TASK predicts that the (001) surface of UPb2TeO8 (space group P21/c) (11.9 Å film) has an ionization potential of 6.06 eV.

r²SCAN+rVV10 predicts that the (100) surface plane of SrTcO<sub>3</sub> (strontium technetium oxide) (space group C2/m) (film thickness 12.2 Å) has an ionization potential of 3.63 eV.

GGA-PBEsol gives a (010) film of LuYO<sub>4</sub> (lutetium yttrium oxide) (slab thickness of about 7 Å, indexed in the ordered cell, Lu atoms nearest the surface replaced with Sc) an ionization potential of 4.36 eV.

r²SCAN gives the (100) surface plane of ordered In<sub>0.2</sub>Al<sub>0.8</sub>P<sub>0.2</sub>Sb<sub>0.8</sub> (space group I-4) (film thickness 14.4 Å) an ionization potential of 5.13 eV.

r²SCAN+rVV10 predicts that a (001) film of PbCl2 (about 9 Å thick, with Br for the outermost Cl) has an ionization potential of 6.88 eV.

HSE predicts that the (100) surface plane of MgCd<sub>2</sub>Se<sub>3</sub> (magnesium cadmium selenide) (space group C2/m) (film thickness 11.8 Å) has an ionization potential of 5.52 eV.

r²SCAN gives the (100) surface plane of Br2 Cl4 Cs2 Te1 (space group I4/mmm) (film thickness 15.1 Å) an ionization potential of 6.51 eV.

optB86b-vdW predicts that a sheet of S1 Sb2 Se1 Te1 (remark: doubtful) has an ionization potential of 5.68 eV.

LAK predicts that the (100) surface plane of ordered Ga<sub>0.5</sub>Al<sub>0.5</sub>N (space group Pna2<sub>1</sub>) (film thickness 8.2 Å) has an ionization potential of 5.89 eV.

SOGGA predicts that the (100) surface of Rb2PdH4 (space group I4/mmm) (6.0 Å film) has an ionization potential of 4.37 eV.

r²SCAN+D3(BJ) gives the (001) surface plane of Br1 Cs1 O4 (space group I4<sub>1</sub>/amd) (film thickness 14.8 Å) an ionization potential of 7.64 eV.

HSE12 predicts that the (001) surface plane of C2 Cs1 N5 (space group C2/c) (film thickness 15.0 Å) has an ionization potential of 7.52 eV.

GGA-PBEsol gives the (100) surface of CdHg2SeTe2 (space group Imm2) (4.5 Å film) an ionization potential of 5.16 eV.

HSE gives a (11-20) film of Sr<sub>2</sub>BiI (strontium bismuth iodide) (slab thickness of about 10 Å, indexed in the ordered cell, Bi atoms nearest the surface replaced with P) an ionization potential of 3.60 eV.

mBEEF gives the (11-20) surface of YTlSeTe (space group P-6m2) (8.4 Å film) an ionization potential of 4.92 eV.

SCAN+rVV10 predicts that the (010) surface plane of ordered Rb<sub>0.5</sub>K<sub>0.5</sub>C (space group Pnma) (film thickness 14.3 Å) has an ionization potential of 3.69 eV.

DFT-LDA gives the (11-20) surface plane of Ba1 Ga1 Ge1 H1 (space group P3m1) (film thickness 10.8 Å) an ionization potential of 3.73 eV.

HSEsol gives the (11-20) surface plane of MgSc<sub>2</sub>MnO<sub>6</sub> (magnesium scandium manganese oxide) (space group R-3) (film thickness 5.3 Å) an ionization potential of 7.18 eV.

GGA-PBEsol gives the (001) surface plane of GdLuO<sub>3</sub> (gadolinium lutetium oxide) (space group Pnma) (film thickness 5.6 Å) an ionization potential of 5.43 eV.

r²SCAN+D3(BJ) predicts that the (11-20) surface plane of Cs1 H1 Na1 P1 (space group P3m1) (film thickness 5.1 Å) has an ionization potential of 1.85 eV.

HSE predicts that a (001) film of CaTiF<sub>6</sub> (calcium fluorotitanate) (approx. thickness 8 Å, H instead of the outermost F) has an ionization potential of 7.90 eV.

DFT-LDA predicts that the (101) surface plane of Br6 Se1 Tl2 (space group I4/m) (film thickness 11.8 Å) has an ionization potential of 6.87 eV.

r²SCAN predicts that the (11-20) surface plane of InBiSe<sub>2</sub> (indium bismuth selenide) (space group R3m) (film thickness 8.4 Å) has an ionization potential of 4.81 eV.

GGA-PBEsol gives the (111) surface plane of vacancy-ordered double perovskite potassium hexachlorotitanate(IV) (film thickness 22.5 Å) an ionization potential of 6.70 eV.